Task: estimate the transition-state theory on r2SCAN+rVV10 result for the reaction [C2F3O2]* + MoO2Cl2 → Cl* + [C2F3O2]MoO2Cl* at a full inhibitor layer of CF3COOH (bound by CF3COOH → C2O2F3* + ½ H2; 5.6 per nm²) on clean TiN(100) (1.78 nm² cell, gas at 10 Pa) (remark: not checked against measurements; from a constrained structure, not a true saddle; the final products' energy is unknown; with estimated vibrations).
Answer: log10 of the net rate per site in s⁻¹ at 250 °C, ignoring competing reactions -30.9, log10 of the net rate per site in s⁻¹ at 400 °C, ignoring competing reactions -24.5 and log10 of the net rate per site in s⁻¹ at 550 °C, ignoring competing reactions -20.4

Q: What does HSE give for Ag substituting for Ga (Ag_Ga) in β-gallium oxide (in its lowest form at each charge) (remark: the supercell may bias an open shell's anisotropy; not checked against measurements)?
A: The ΔE^f (q = 0, hydrostatic, ΔV/V_0 = -1.5%) is 119 meV, the ΔE^f (q = 0, hydrostatic, ΔV/V_0 = +1.5%) is -118 meV, the strain-induced shift in formation energy under -2% in-plane biaxial strain on (001), charge state q = 0 is 226 meV, the strain-induced shift in formation energy under +2% in-plane biaxial strain on (001), charge state q = 0 is -246 meV, the formation energy relative to the unstrained crystal at -1% strain under [100] uniaxial stress, defect charge 0 is 23 meV and the formation energy relative to the unstrained crystal at +1% strain under [100] uniaxial stress, defect charge 0 is -23 meV.

Q: What does r²SCAN give for the B–H complex (B_Ga–H_i) in gallium nitride (charge +1, Cs symmetry, local vibrational mode: the 11th highest of 13, in a phonon gap) (remark: its lab check passed, but had no case like this)?
A: The harmonic wavenumber is 430 cm⁻¹ and the harmonic wavenumber ν̃ after ¹¹B → ¹⁰B isotope substitution of the defect boron atom is 434 cm⁻¹.

Q: What does r2SCAN-D4/SMD//B3LYP-D4 give for the aqueous cleavage of the Si-O bond of Si(OSiH3)2(CH3)-OSiH3 (a cluster model of a low-k organosilicate) by HF with acetic acid (3 further explicit waters, etchant at 1 mol/L, its parts already together, associative path) (remark: this method missed its lab check)?
A: The Gibbs energy of activation at 25 °C taken as the largest increase from the reactants or any preceding minimum is 66.4 kJ mol⁻¹ and the base-10 logarithm of the per-bond Eyring rate in s⁻¹ at 25 °C and a pre-associated etchant concentration of 1 mol L⁻¹ is 1.2.

Task: estimate the optB88-vdW//rev-vdW-DF2 result for adsorbed Co(CH2CHCH2) on Co(0001) (remark: the same calculation in rev-vdW-DF2 missed its lab check).
Answer: E_form (ref. Co(s), CH4(g), H2(g)) 3.13 eV

Task: estimate the r2SCAN+rVV10 result for polar orthorhombic (Pca21) Hf0.5Zr0.5O2 with Gd on 6.25% of the cation sites and compensating vacancies on 1.56% of the O sites ((001) film at 0% biaxial strain, one quasi-random Hf15Zr15Gd2O63 cell) (remark: not checked against measurements).
Answer: lattice parameter a 5.269 Å, lattice parameter b 5.058 Å and unit-cell parameter c 5.095 Å

Q: What does LC-ωPBE-D3(BJ)/SMD//B3LYP-D4 give for GeH2(SiH3)-SiH3 + NH4⁺/F⁻ (aqueous Ge–Si cleavage, SiGe cluster model) (3 further explicit waters, etchant at 1 mol/L, its parts already together, direct path with no adduct) (remark: this method missed its lab check; the change with temperature is unreliable; ωB97M-V's barriers for Ge and SiGe are far above those from measured etch rates)?
A: The base-10 logarithm of the per-bond Eyring rate in s⁻¹ at 80 °C and a pre-associated etchant concentration of 1 mol L⁻¹ is -15.8.

Task: estimate the RPBE//rev-vdW-DF2 result for the reaction RuCl(CO)3* + AlH3Cl* → RuHCl(CO)3* + AlH2Cl* on Al-terminated RuAl(100) (remark: only an estimate, as no saddle converged).
Answer: activation barrier from reactants adsorbed at infinite separation 0.93 eV

Q: What does RPBE//rev-vdW-DF2 give for the reaction SiI2CH2CHCH2* → SiICH2CHCH2* + I* on Si-terminated PtSi(011) (axes b < a < c) (remark: not checked against measurements)?
A: The reaction energy for separately adsorbed reactants and products is -0.48 eV.

Q: What does rev-vdW-DF2 give for adsorbed CC(O)CHC(C)O on Rh(211) (remark: this method missed its lab check)?
A: The formation energy w.r.t. CH4(g) + H2O(g) + H2(g) is 5.77 eV.

Q: What does r²SCAN give for an O atom (bonded to 3 In at 2.04 to 2.06 Å) in amorphous In2O3 (defect-free, quenched sample 3) (remark: such values missed their lab check; a learned potential made the glass)?
A: The ¹⁷O quadrupole coupling C_Q (eQV_zz/h) is 4.89 MHz and the quadrupolar asymmetry parameter η_Q is 0.36.

Task: estimate the RPBE on r2SCAN+rVV10 geometries result for a (001)-oriented ferroelectric KNbO3 film (P4mm) sandwiched between short-circuited cobalt-terminated CoAl(001) electrodes (17 cation planes thick, ending in KO, CsCl-type CoAl strained to fit the film, abrupt single-domain model) (remark: not checked against measurements; sensitive to spin; carriers spilled into the film in r2SCAN+rVV10, so barriers and fields reflect a pinned band edge, not the interface).
Answer: internal electric field along the film normal (positive along the polarization) -2.1 MV/cm

Task: estimate the transition-state theory on ωB97M-V//r2SCAN+rVV10 result for tetrakis(dimethylamido)hafnium adsorbed on a full inhibitor layer of butyl(dimethylamino)dimethylsilane (bound by SiMe2(nBu)(NMe2) + H* → SiC6H15* + C2H7N; 2.1 per nm²), less one molecule per cell, on a-SiO2 with an OH site density of 4.1 sites/nm² (1.45 nm² cell) (remark: not checked against measurements; one patch of a glass that a learned potential made; the slab has a lower form; with estimated vibrations).
Answer: Arrhenius parameter E_a of molecular desorption at 250 °C 1.04 eV, 150 °C rate constant for desorption as the intact molecule, as log10(k/s⁻¹) 6.7, 250 °C rate constant for desorption as the intact molecule, as log10(k/s⁻¹) 9.1 and 350 °C rate constant for desorption as the intact molecule, as log10(k/s⁻¹) 10.7

Task: estimate the r2SCAN+rVV10 result for a C atom (bonded to 3 H and Ga; one of 3 alike) of intact adsorbed GaMe3 on amorphous Si3N4 bearing 4.3 NH2 groups and 4.3 NH groups per square nanometer (coverage 0.86 per nm²) (remark: one small patch, and a learned potential made the glass; the surface is metastable, as it has a lower form).
Answer: d_min(C–H) 1.09 Å, longest C-H bond distance 1.10 Å, C–Ga bond length 1.98 Å and vertical position with respect to the top non-H surface atom prior to adsorption 0.0 Å

Q: What does HSE06+D3(BJ)//r2SCAN+rVV10 give for W_2 on Si(111) terminated with 1 ML CH3, counted as one CH3 per top Si atom (unreacted with the surface) (remark: the same calculation in r2SCAN+rVV10 missed its lab check)?
A: The energy of the heaped or upright form less the flat-lying form is -0.02 eV.

Task: estimate the r²SCAN result for the Σ19 (331)[1-10] symmetric tilt grain boundary in diamond-cubic C.
Answer: radius of the largest sphere that contains no nucleus 1.78 Å